Calculated properties

MACE-MPA-0+D3(BJ) (machine-learned potential) predicts that ordered Ca3Si0.5Ge0.5O (space group Fm-3m) (remark: doubtful: the cell and its end members may not have kept one structure) has an energy of mixing ΔE_mix (reference states: Ca3GeO and Ca3SiO, both in space group Pm-3m) of -3.863 meV atom⁻¹.